DFT results

Compound  Space group  Case  Method  Remark  Smallest-magnitude principal value of the ⁶³Cu hyperfine tensor [MHz]  Intermediate-magnitude principal value of the ⁶³Cu hyperfine tensor [MHz]  ⁶³Cu hyperfine A-tensor eigenvalue with the largest absolute value [MHz]  A_iso^core(⁶³Cu) [MHz]
zincite (ZnO)  -  vacancy–Cu complex (VZn–CuZn), charge -2, spin 1/2, about Cs symmetry, nucleus: Cu with 4 O at 1.82 to 2.08 Å, part of the defect and with the most spin  HSE06  transition-metal guests' couplings missed their lab check; much of the isotropic part may be the PAW potential's error; the orbital term is left out, and may be large  -191  -321  596  -227
corundum (Al2O3)  -  Cu atom occupying an Al lattice site (CuAl), charge 0, spin 1, about C3 symmetry, nucleus: Cu with 6 O at 1.93 to 2.00 Å, part of the defect and with the most spin  HSE06  transition-metal guests' couplings missed their lab check; much of the isotropic part may be the PAW potential's error; the orbital term is left out, and may be large  -287  -287  -302  -164
cubic diamond (C)  -  Cu substitutional (CuC), charge +1, spin 1, about C3v symmetry, nucleus: Cu with 7 C at 1.79 to 2.48 Å, part of the defect and with the most spin  HSE06  transition-metal guests' couplings missed their lab check; much of the isotropic part may be the PAW potential's error; the orbital term is left out, and may be large  22.5  22.5  -246  -20.3
alpha-quartz SiO2  P3221  Al on Si's site next to interstitial Cu, charge +1, spin 1/2, about C1 symmetry, nucleus: Cu with 3 O at 1.86 to 1.99 Å, part of the defect and with the most spin  HSE06  transition-metal guests' couplings missed their lab check; much of the isotropic part may be the PAW potential's error; the orbital term is left out, and may be large  -12.2  421  -592  -230
bixbyite In2O3  Ia-3  Cu atom occupying an In lattice site (CuIn), charge 0, spin 1, on the In site with 6 O at a mean 2.18 Å, about S6 symmetry, nucleus: Cu with 6 O at 2.05 to 2.06 Å, part of the defect and with the most spin  HSE06  transition-metal guests' couplings missed their lab check; much of the isotropic part may be the PAW potential's error; the orbital term is left out, and may be large  -280  -280  -342  -161
tetragonal SrTiO3  I4/mcm  Cu on Ti's site, charge -2, spin 1/2, about C1 symmetry, nucleus: Cu with 6 O at 1.98 to 2.11 Å, part of the defect and with the most spin  HSE06  transition-metal guests' couplings missed their lab check; much of the isotropic part may be the PAW potential's error; some of the distortion may be the host's own; the orbital term is left out, and may be large  369  -392  -656  -246